Computed values

When N6VWZr4 (C2/m) is calculated with r2SCAN+rVV10 (remark: not the ground state), the net magnetic moment μ is 0.2 μ_B/atom.
We ran LDA+SOC on Fe3CoSn8 (P422) (remark: doubtful) and found that its net magnetic moment μ is 0.1 μ_B/atom.
We ran HSEsol on Fe7Pd2 (P-31m) (at the lattice parameters of Co2Fe7) and found that its net magnetic moment μ is 2.2 μ_B/atom.
We ran DFT (LDA) on AsCo4La2Sb3 (Amm2) and found that its net magnetic moment μ is 0.3 μ_B/atom.
We ran PBEsol+SOC on AlCs2Te4V (C2) and found that its net magnetic moment μ is 0.3 μ_B/atom.
When Ga4Mn (Im-3m) is calculated with rSCAN, the net magnetic moment μ is 0.0 μ_B/atom.
We ran DFT (LDA) on AgC8CuN8Ni2 (Amm2) (remark: doubtful: the run may have ended in a false, metastable or unconverged electronic or spin state) and found that its net magnetic moment μ is 0.0 μ_B/atom.
When F2Mn2OSr2Te2 (I4/mmm) (under uniaxial strain of -0.5% in the [110] direction) is calculated with DFT (r2SCAN), the net magnetic moment μ is 0.0 μ_B/atom.